DFT results

| Formula | Symmetry | System | Theory | Surface energy [J/m2] |
|---|---|---|---|---|
| cerium boride (CeB$_{12}$) | Fm$\bar{3}$m | (311)-oriented surface | DFT-r2SCAN | 2.83 |
| silver zinc gallium sulfide (AgZn$_2$GaS$_4$) | I$\bar{4}$2m | (110)-oriented surface | DFT-r2SCAN | 0.50 |
| yttrium scandium oxide (YScO$_3$) | Pnma | (100)-oriented surface | DFT-r2SCAN | 1.43 |
| Pt$_7$In intermetallic | Fm$\bar{3}$m | (111)-oriented surface | DFT-r2SCAN | 1.48 |